Computed values

crystal & space group & system & method & remark & result \\
\hline
W$_{3}$Mo & Pmm2 & - & GAM & - & energy of formation 0.13 eV per atom \\
In6PSb5 & C222 & +2.25% shear strain between [100] and [010] & DFT-PBEsol & - & energy relative to the unstrained cell 1.398 meV/atom; shear stress 0.626 GPa \\
Cs2NaInBr4 & P2/m & - & DFT-HSE06 & - & lowest optical phonon at the zone centre (negative if imaginary) 19.87 cm⁻¹ \\
Rh$_{2}$In$_{3}$ & P-3m1 & [0001] axis strained uniaxially by -1.6% & SCAN+rVV10 & - & volume 18.7 Å³ per atom \\
Ga5P4Sb & R3m & - & DFT-r2SCAN & doubtful: the gap is so narrow that the bands may be inverted & hole mass (harmonic mean over directions) 0.203 m_e \\
YVOSe2 & C2/m & at 2.5 GPa & MACE-MPA-0 (machine-learned potential) & - & volume 18.3 Å³ per atom \\
Al$_{4}$N$_{2}$PSb & Pm & [001] axis strained uniaxially by +0.5% & DFT-r2SCAN & doubtful & resistivity at 300 K 109.7 μΩ cm \\
coesite (silicon dioxide) & C2/c & biaxially strained by +0.5% in the (010) plane & DFT-r2SCAN & - & longest distance from Si to its first shell of neighbours 1.624 Å; strain normal to the (010) plane -0.237 % \\
Ag2HSeI & P21/m & - & DFT-r2SCAN & - & mean electron mass 0.23 electron masses \\
VZr$_{2}$S$_{6}$ & P-31m & - & rVV10 & - & density of states within about 0.4 eV of the Fermi level 0.446 states/eV per atom; spin polarisation near the Fermi level 84.43 %; largest spin moment on one atom 1.037 μB \\
LuAP & R3c & - & DFT-PBEsol & - & volume 10.0 Å³ per atom \\
platinum monosulfide & P4$_{2}$/mmc & biaxially strained by -1.5% in the (100) plane & DFT-r2SCAN & without LO-TO splitting & top optical phonon 492 cm⁻¹ \\
NbPt$_{4}$ & I4/m & - & DFT (LDA) & - & density of states within about 0.2 eV of the Fermi level 1.039 states/eV per atom \\
MgAl2Se4 & I-42m & - & DFT-r2SCAN & - & elastic constant C33 54.85 GPa; elastic constant C44 23.27 GPa; Poisson's ratio (Hill average) 0.285; longitudinal speed of sound in a polycrystal 4.324 km/s; transverse speed of sound in a polycrystal 2.373 km/s; elastic Debye temperature 268.5 K \\
TiW & I4/mmm & - & SG4 & - & density of states within about 0.2 eV of the Fermi level 1.409 states/eV per atom \\
MgHfIrZn & F-43m & - & optPBE-vdW & - & density of states within about 0.2 eV of the Fermi level 0.565 states/eV per atom; mean Fermi velocity 4.887 10⁵ m/s \\